DFT results

Q: What does HSE06-D3(BJ)//r²SCAN+rVV10 give for the reaction O-H* + Mo(NMe2)4 → O-Mo(NMe2)3* + HNMe2 (Mo(NMe2)4 = tetrakis(dimethylamido)molybdenum) on OH-terminated amorphous HfO2 (6.7 OH nm⁻²) (1.19 nm² surface unit cell) (remark: r2SCAN+rVV10 missed its lab check on barriers; a spin crossing wasn't calculated; its electronic state is in doubt; one patch of a glass that a learned potential made; the path was followed in a higher electronic state)?
A: The transition-state energy relative to the separated reactants is -1.21 eV.

Task: estimate the transition-state theory on rev-vdW-DF2//r²SCAN+rVV10 result for the reaction [C6H6N]* + Ru(tmm)(CO)3 → [C6H6N]Ru(tmm)(CO)2* + CO (Ru(tmm)(CO)3 = tricarbonyl(trimethylenemethane)ruthenium) at a full inhibitor layer of aniline (bound by aniline → C6H6N* + H*; 2.7 per nm²) on bare amorphous Al2O3 (1.11 nm² cell, gas at 10 Pa) (remark: not checked against measurements; an unconfirmed saddle; one patch of a glass that a learned potential made; with estimated vibrations).
Answer: log10 of the net rate per site in s⁻¹ at 150 °C, ignoring competing reactions -15.9, log10 of the net rate per site in s⁻¹ at 250 °C, ignoring competing reactions -12.8 and log10 of the net rate per site in s⁻¹ at 350 °C, ignoring competing reactions -10.7

Q: What does optB88-vdW//r²SCAN+rVV10 give for bis(ethylcyclopentadienyl)ruthenium adsorbed on a full inhibitor layer of octylphosphonic acid (bound by OctPO3H2 → PC8H18O3* + ½ H2; 5.7 per nm²) on bare ruthenium(0001) (1.57 nm² surface unit cell) (remark: not checked against measurements; includes a rearrangement of the surface)?
A: The molecular adsorption energy (negative if bound) is -0.65 eV.

Q: What does transition-state theory on r²SCAN+rVV10 give for the reaction [C4H9S]* + Mo(CO)6 → [C4H9S]Mo(CO)5* + CO at a full inhibitor layer of butanethiol (bound by BuSH → C4H9S* + ½ H2; 5.6 per nm²), less one molecule per cell, on TiN(100) (clean surface) (at a gas pressure of 10 Pa, in a 1.78 nm² simulation cell) (remark: not checked against measurements; an unconfirmed saddle; the reference layer relaxed to a lower form; with estimated vibrations)?
A: The Arrhenius activation energy Ea with the adsorbed state as initial state, T = 250 °C is 2.55 eV, the log10 A (s⁻¹), reaction from the adsorbed state, 250 °C is 10.6, the log10 of the forward rate constant from the adsorbed state (s⁻¹) at 250 °C is -13.9, the log10 of the back-reaction rate constant in s⁻¹ at 250 °C is 2.6 and the log10 of the reaction probability at 250 °C is -27.5.

Task: estimate the transition-state theory on r²SCAN+rVV10 result for the reaction C8H20NSi* → CH2* + C7H18NSi* at a full inhibitor layer of butyl(dimethylamino)dimethylsilane (bound by SiMe2(nBu)(NMe2) → SiC8H20N* + ½ H2; 2.0 per nm²) on bare Mo(110) (1.54 nm² cell) (remark: this method missed its lab check on layers' densities and losses; an unconfirmed saddle; with estimated vibrations).
Answer: Arrhenius Ea of the forward reaction at 250 °C 0.31 eV, common logarithm of the preexponential factor (in s⁻¹) of the forward rate constant at 250 °C 13.5, log10(kf/s⁻¹) at 250 °C 10.5 and log10 of the forward turnover frequency in s⁻¹ at 250 °C, neglecting the reverse reaction 10.5

Task: estimate the transition-state theory on r²SCAN+rVV10 result for the reaction CH3O3S* → CH3O2S* + O* at a full inhibitor layer of methanesulfonic acid (bound by MeSO3H → CH3SO3* + ½ H2; 5.4 per nm²) on bare copper(111) (1.48 nm² surface unit cell) (remark: this method missed its lab check on layers' densities and losses; other bonds change too; the products may lie far above their lowest places; with estimated vibrations).
Answer: log10 of the back-reaction rate constant in s⁻¹ at 250 °C 3.7

Task: estimate the transition-state theory on optB88-vdW//r²SCAN+rVV10 result for the reaction [C6H5N]H* + Ta(NMe2)5 → [C6H5N]Ta(NMe2)4* + HNMe2 (Ta(NMe2)5 = pentakis(dimethylamido)tantalum) at a full inhibitor layer of aniline (bound by aniline → C6H6N* + ½ H2; 2.7 per nm²) on bare tungsten(110) (at a gas pressure of 10 Pa, in a 1.48 nm² simulation cell) (remark: not checked against measurements; with estimated vibrations).
Answer: log10 of the net rate per site in s⁻¹ at 150 °C, ignoring competing reactions -12.9, log10 of the net rate per site in s⁻¹ at 250 °C, ignoring competing reactions -11.6 and log10 of the net rate per site in s⁻¹ at 350 °C, ignoring competing reactions -10.8

Task: estimate the transition-state theory on r²SCAN+rVV10 result for the reaction [C6H5O]* + MoO2Cl2 → Cl* + [C6H5O]MoO2Cl at a full inhibitor layer of phenol (bound by phenol + OH* → C6H5O* + H2O; 4.1 per nm²), less one molecule per cell, on amorphous SiO2 with 4.1 OH per nm² (1.45 nm² cell, gas at 10 Pa) (remark: not checked against measurements; one patch of a glass that a learned potential made; the slab has a lower form; with estimated vibrations).
Answer: log10 A (s⁻¹), reaction from the adsorbed state, 400 °C 11.7 and log10 of the forward rate constant from the adsorbed state (s⁻¹) at 400 °C -1.3